RuAl2B6 (#166) | MACE-MPA-0 (machine-learned potential) | E_form 0.02 eV/atom
Hf3Nb3C2N4 (#8) | GGA-PBEsol | E_form -1.39 eV/atom
K2TaNbO6 (#225) | r²SCAN | E_form -2.85 eV/atom
Ba2CoMoO6 (Fm-3m) | r²SCAN | E_form -2.49 eV/atom
Pb2SnTiO6 (P4mm) | GGA-PBE | E_form -1.85 eV/atom
NiIn3 (#194) | SevenNet-0 (machine-learned potential) (remark: doubtful: it relaxed to a cell whose proportions differ from the given one's by over 8%) | E_form 0.04 eV/atom
NaWO3 (Pm-3m) | LAK (remark: doubtful: it includes the strain energy of another functional's geometry) | E_form -2.33 eV/atom
TaTi2NbSi8 (#38) | GGA-PBE | E_form -0.44 eV/atom
PbHgSe2 (R3m) | rev-vdW-DF2 | E_form -0.26 eV/atom
Eu2Cu9Mn3As7 (#6) | PBE+U | E_form -0.29 eV/atom
Pb2Ge3Si3 (#8) | r²SCAN (remark: doubtful: it includes the strain energy of another functional's geometry) | E_form 0.21 eV/atom
Cd7HgSe6Te2 (#38) | r2SCAN+D3(BJ) (remark: doubtful: it includes the strain energy of another functional's geometry) | E_form -0.61 eV/atom